DFT results

Within r²SCAN+rVV10, B2H6 on the bare palladium (111) surface (adsorbed as the whole molecule, 0.95 per square nanometre) (remark: at best metastable, as a reacted form is lower in r2SCAN+rVV10) is found to have a shortest interfacial B-Pd bond, adsorbate B to substrate Pd of 2.35 Å, a shortest interfacial H-Pd bond, adsorbate H to substrate Pd of 1.77 Å and a largest Δr(B–H) upon adsorption of 0.084 Å.